First-principles data

Q: What does HISS give for the point defect Cr_Hf in monoclinic hafnium dioxide (space group P2_1/c) (net spin 2 μB at charge +2 and 1 μB at charge +1) (remark: the same atoms are lower as another defect; such values missed their lab check)?
A: The emission FWHM at 0 K for electron capture in charge state +2 is 0.38 eV.

Q: What does DD-r2SCAN give for the point defect Ir_i in beta-trisilicon tetranitride (net spin 2 μB at charge +1 and 1 μB at charge 0) (remark: such values missed their lab check)?
A: The emission FWHM at 0 K for electron capture in charge state +1 is 0.40 eV and the 0 K emission peak width (FWHM) for capture of a VBM hole by the 0 charge state is 0.48 eV.

Task: estimate the DFT (r2SCAN) result for the point defect Co_Si in 4H-carborundum (space group P6_3mc) (on the hexagonal site of Si, net spin 4 μB at charge -1 and 3 μB at charge -2) (remark: the spin is unsure; such values missed their lab check).
Answer: emission FWHM at 0 K for electron capture in charge state -1 0.33 eV and 0 K emission peak width (FWHM) for capture of a VBM hole by the -2 charge state 0.34 eV